## trigonal ZrTi5O3 (#157)
HSE06 hybrid DFT results
calculated VBM–CBM gap: 0.00 eV

## tetragonal Cd2PtAg (#123), on the lattice of Mg2PtAg
DFT (PBEsol) results
calculated VBM–CBM gap: 0.00 eV

## rhombohedral SrSb2Sc2O7 (#155)
AM05 results
calculated VBM–CBM gap: 3.43 eV

## orthorhombic Mo2Ru2CoIrSi6 (#42), +2.4% shear strain between [010] and [001]
r2SCAN meta-GGA results
calculated VBM–CBM gap: 0.00 eV

## zinc-blende AlN, -1.5% uniaxial strain along [111]
sX-LDA results
calculated VBM–CBM gap: 4.23 eV
experiment: unstrained AlN (zincblende, F-43m): band gap 5.34 eV

## cubic InCuSb (#216), on the lattice of AgCuSb
DFT-LDA results
calculated VBM–CBM gap: 0.00 eV

## trigonal Si3C (#164), +3% uniaxial strain along [11-20]
HSE12s results
calculated VBM–CBM gap: 0.00 eV

## orthorhombic VAu2 (#63)
HSEsol results
calculated VBM–CBM gap: 0.00 eV